rev-vdW-DF2 predicts that solid Y(C17H29)2(BH4) (C17H29 has SMILES CC(C)(C)c1cc(C(C)(C)C)[c-](C(C)(C)C)c1) (molecular crystal, space group C2/c, 2 formula units per primitive cell, hypothetical packing copied from the Tm analogue) (remark: this method missed its lab check on differences between like compounds; this functional's sublimation energies depend on the pseudopotentials) has an E_sub (no ZPE or thermal corrections) of 166.1 kJ/mol, a ΔH_sub(298 K) estimated as ΔE_static − 2RT of 161.2 kJ/mol, an energy cost of breaking up the lattice into free molecules without geometry relaxation of 173.6 kJ/mol and a negative of the monomer deformation energy in the crystal (−E_def) of -7.5 kJ/mol. r²SCAN+rVV10 predicts that the reaction Si-C + CH3OH → Si-OCH3 + H-C of one molecule with one Si-C bond in amorphous silicon oxycarbide with 9% C and no H (modelled as Si42C10O64) (at one 1.93 Å bond picked as typical, with the attacked Si bonded to 2 O and 2 C, and the leaving C to 4 Si at angles of 109°, 113° and 117° to the bond, in the product) (remark: the glass is a bond-switching model; other bonds change too) has a net atomic charge on the attacked Si (Bader) of 3.17 e, a leaving C Bader charge of -2.13 e, a Bader charge on the O atom of the molecule of -1.41 e and a partial charge (Bader) on the transferred H of 0.01 e. r²SCAN on HSE06 geometries gives a Nb_Hf-F_i pair in monoclinic hafnia (charge -1, spin 1/2, about C1 symmetry, nucleus: Hf with 7 O at 2.05 to 2.26 Å, 3.42 Å from the atom with the most spin) an integrated spin magnetization in the atom's Voronoi volume of 0.009 electrons. HSE06 hybrid DFT gives amorphous gallium zinc oxide (1:2 Ga:Zn) with one O replaced by F (5-site average, defect anion coordination 1 Ga + 1 Zn, EF = EC, chemical potentials from ½F2 and ½O2) (remark: a learned potential made the glass; not checked against measurements; some of its traps are shallow in r2SCAN, and may ionise in a larger cell) a formation energy in charge state -1 of 0.13 eV. DD-RSH-CAM gives W_i in rhombohedral perovskite LAO (remark: a lower state may be missing; spin-orbit coupling matters here, and is left out; less sure for a partly filled d or f shell; r2SCAN misplaces the host's 4f levels; the host's gap may be too wide; the guest may have taken a host atom's site; this method missed its lab check) an ε(+5/+4) − Ev of 3.29 eV, an Ec − ε(+5/+4) of 3.13 eV, an ε(+4/+2) − Ev of 3.66 eV and an Ec − ε(+4/+2) of 2.75 eV. DLPNO-CCSD(T)/CBS//B3LYP-D4 plus ωB97M-V/SMD solvation predicts that the aqueous Si(OSiH3)F2-OSiH3 + HF2⁻ reaction (Si–O cleavage, SiO2 cluster model) (microsolvated with 1 extra H2O, 1 mol·L⁻¹ etchant, associative (via adduct)) (remark: this method missed its lab check; with so few waters the barrier may be far off) has a Gibbs free energy of activation ΔG‡ at 25 °C for the greatest climb from the reactants or any previously reached minimum of 48.6 kJ/mol and a log10 of the pseudo-first-order Eyring rate constant per bond in s⁻¹ at 25 °C and 1 mol/L etchant of 4.3. PBE0-D3(BJ) on r²SCAN+rVV10 geometries gives the reaction Ge-S + H2 → Ge-H + H-S of one molecule with one Ge-S bond in GeS2 with an amorphous structure (one scissile bond of 2.25 Å selected for a low-lying transition state, with 4 S around the target Ge and 2 Ge around the leaving S, whose other bond is at 104° to it) (remark: not checked against measurements; a learned potential made the glass; other bonds change too; the molecule is no longer intact at the start; includes a lasting rearrangement of the glass) an energy of the pre-reaction complex relative to the gas-phase molecule and the bare glass of -0.18 eV. r²SCAN+rVV10 gives perovskite BaTiO3 with 4 Bi for Ba and 4 Sc for Ti in 8 formula units (one quasi-random cell, stress-free, space group Cc, pseudocubic axes a ≤ b ≤ c) (remark: not checked against measurements; includes local shifts around the defects) an avg. Ti polar shift ∥ a of 0.060 angstrom, a polar displacement parallel to b averaged over titanium sites of 0.060 angstrom and a polar displacement parallel to c averaged over titanium sites of 0.299 angstrom. r2SCAN meta-GGA gives a Ga atom (bonded to 5 O; 3.74 Å from the defect) at interstitial H (charge +1; as a hydroxyl; nearest metals Ga at 2.4 Å, Ga at 2.5 Å, Ga at 2.7 Å, Ga at 2.7 Å and In at 3.5 Å) in amorphous InGaO_x (In/Ga = 1/5) (remark: such values missed their lab check; a learned potential made the glass; includes a lasting rearrangement of the glass) a C_Q(⁷¹Ga) of -23.0 MHz and an EFG tensor asymmetry of 0.86. harmonic transition-state theory on optB88-vdW//rev-vdW-DF2 predicts that the elementary step Hf(NH3)F* → Hf(NH3)* + F* at the Hf/N-terminated (100) surface of HfN (remark: the same calculation in rev-vdW-DF2 missed its lab check on barriers) has a 200 °C forward rate constant, log10(k/s⁻¹) of 1.0, a 300 °C forward rate constant, log10(k/s⁻¹) of 2.9, a 400 °C forward rate constant, log10(k/s⁻¹) of 4.2 and a log10 kb (s⁻¹ per site, unit coverages) at 300 °C of 7.5. r²SCAN+rVV10//rev-vdW-DF2 predicts that Co(iPr-amd)2 adsorbed on Si-terminated CoSi2(111) precovered with 6.1 Co per nm² (1.49 nm² cell, iPr-amd: N,N'-diisopropylacetamidinate) (remark: the same calculation in rev-vdW-DF2 missed its lab check on clean surfaces; the program warned about an electronic state; may be bound too weakly, as this method favours another spin; it binds differently on the clean surface) has a ΔΔE_ads vs. clean surface (positive = weaker binding) of -0.50 eV. r2SCAN meta-GGA predicts that Te on O's site in alpha-Al2O3 (R-3c) (net spin 0 μB at charge +4 and 1 μB at charge +3) (remark: it has rearranged away from the named sites; one charge is never the lowest (negative U); an unsure charge correction; such barriers missed their lab check, and real ones can be far lower) has a Marcus barrier for electron capture in charge state +4 of 1.56 eV, a ΔEb for hole capture, q = +3 (classical, from potential energy curves along the configuration coordinate) of 0.25 eV and a Marcus barrier for valence-band hole capture by the +3 charge state of 0.18 eV.